Calculated properties

Calculations on Ti2NbAl9 [Fmmm] with rev-vdW-DF2 yield a volume of 16 Å³/atom.
Calculations on InNbO4 [F-43m, No. 216] (on the lattice of YNbO4) with PBEsol yield a lowest optical phonon at the zone centre (negative if imaginary) of 138.2 cm⁻¹, a mean electronic relative permittivity of 2.444, a long-wavelength refractive index (mean over directions) of 1.563 and a birefringence (extraordinary less ordinary index) of 0.000.